non-crystalline HfO2 with 6.7 surface OH groups per square nanometer, tris(methylcyclopentadienyl)yttrium adsorbed on a full inhibitor layer of aniline (bound by aniline + OH* → C6H6N* + H2O; 4.2 per nm²), less one molecule per cell,, surface cell area 1.19 nm² / transition-state theory on HSE06-D3(BJ)//r2SCAN+rVV10 (remark: not checked against measurements; one patch of a glass that a learned potential made; with estimated vibrations) / Arrhenius activation energy Ea,des for desorption of the intact molecule, T = 250 °C 0.91 eV / lg(k_des/s⁻¹), molecular desorption, T = 150 °C 7.4 / lg(k_des/s⁻¹), molecular desorption, T = 250 °C 9.5 / lg(k_des/s⁻¹), molecular desorption, T = 350 °C 10.9
bare TiN(100), reaction [C4H9S]* + ZnEt2 → Et* + [C4H9S]ZnEt (ZnEt2 = diethylzinc) at a full inhibitor layer of butanethiol (bound by BuSH → C4H9S* + ½ H2; 5.6 per nm²), 1.78 nm² cell / optB88-vdW//r2SCAN+rVV10 (remark: not checked against measurements; in the adsorbed product the ligand only bridges to the surface; the reference layer relaxed to a lower form) / ΔE_rxn (separated reactants → adsorbed products) 1.26 eV
W (110), bare, tetrakis(dimethylamido)hafnium adsorbed on a full inhibitor layer of diethyl disulfide (bound by Et2S2 → 2 C2H5S*; 2.7 per nm²), less one molecule per cell,, surface cell area 1.48 nm² / transition-state theory on r2SCAN+rVV10 (remark: not checked against measurements; with estimated vibrations) / Arrhenius activation energy Ea,des for desorption of the intact molecule, T = 250 °C 0.80 eV / log10 of the attempt frequency for molecular desorption in s⁻¹ at 250 °C 19.1 / lg(k_des/s⁻¹), molecular desorption, T = 150 °C 9.5 / lg(k_des/s⁻¹), molecular desorption, T = 250 °C 11.4 / lg(k_des/s⁻¹), molecular desorption, T = 350 °C 12.6
methylated amorphous SiO2 (a model of SiOCH), with 2.8 Si-CH3 and 1.4 OH per nm², reaction CCTBA → Co2(CO)5(C6H10)* + CO (CCTBA = dicobalt hexacarbonyl tert-butylacetylene) at a full inhibitor layer of (dimethylamino)trimethylsilane (bound by SiMe3(NMe2) + H* → SiC3H9* + C2H7N; 0.7 per nm²), 1.45 nm² cell, gas at 10 Pa / transition-state theory on HSE06-D3(BJ)//r2SCAN+rVV10 (remark: not checked against measurements; its electronic state is in doubt; one patch of a glass that a learned potential made; the slab may have a lower form; with estimated vibrations) / log10 of the site-normalized net reaction rate in s⁻¹ at 150 °C, with competing channels neglected -21.3 / log10 of the site-normalized net reaction rate in s⁻¹ at 250 °C, with competing channels neglected -18.0 / log10 of the site-normalized net reaction rate in s⁻¹ at 350 °C, with competing channels neglected -15.7